Simulation summary

Task: estimate the r²SCAN+D4 result for the (010) face of monoclinic Sr2CdTeO6 (space group #12) (11.5 Å film).
Answer: E_surf 1.25 J/m^2

Q: What does hybrid DFT (HSE06) give for the (100) face of tetragonal TiNb7 (space group #139) (6.9 Å film)?
A: The near-Fermi-level density of states (DOS, window half-width ≈ 0.2 eV) is 0.982 states/eV per atom.

Task: estimate the hybrid DFT (HSE06) result for a sheet of CoCl3 (space group C2/m) (3 layers) (remark: doubtful).
Answer: electron effective mass m* 4.18 mₑ

Q: What does r²SCAN+rVV10 give for Zn6SSe5 (space group Pmm2)?
A: The calculated maximum bandgap in the neighbourhood of the Fermi energy is 1.879 eV and the calculated highest occupied to lowest unoccupied eigenvalue gap is 1.879 eV.

Task: estimate the OFR2 result for a film with its surfaces parallel to the (100) planes of Co2PtSi2 (about 13 Å thick (on the ordered crystal's own axes), with Ni for the outermost Co).
Answer: near-Fermi-level density of states (DOS, window half-width ≈ 0.2 eV) 0.651 states/eV per atom

Task: estimate the DFT (r2SCAN) result for the (11-20) face of rhombohedral NiAgF2 (space group #166) (7.3 Å film).
Answer: mean nearest-neighbour distance 2.128 angstrom, distance between the top and bottom atomic planes of the slab 6.093 angstrom and separation of the closest pair of atoms 1.869 angstrom

Task: estimate the DFT-PBEsol result for tetragonal MgScZr2 (space group #99).
Answer: Debye temperature (elastic) 301.3 K

Q: What does DFT (r2SCAN) give for Sr7CaNi2S12 (space group R32)?
A: The hole eff. mass (directional harmonic avg.) is 0.750 mₑ and the enthalpy of mixing ΔH_mix from the R-3c end members Ca4NiS6 and Sr4NiS6 is -11.31 meV atom⁻¹.

Q: What does r²SCAN+rVV10 give for P_Sb in monoclinic Hf10VSnSb4 (space group #5) (1 in 8)?
A: The near-Fermi-level density of states (DOS, window half-width ≈ 0.4 eV) is 0.720 states/eV per atom.

Q: What does DFT (LDA) give for V_S^0 (next to 1 Cu and 3 In) in rhombohedral CuInS2 (space group #160) (28-atom cell, from the pure elements) (remark: doubtful: it includes the strain energy of another functional's geometry)?
A: The formation energy is 2.44 eV.

Q: What does N12 give for Cu substituting for Ga in CaRh3GaGe (space group P-6m2) (1 in 6) (remark: doubtful: it includes the strain energy of another functional's geometry)?
A: The substitution energy E_sub is 1.97 eV.

Task: estimate the DFT-PBEsol result for the (100) face of orthorhombic KCuO2 (space group #63) (8.9 Å film).
Answer: conduction band minimum below the vacuum level 3.31 eV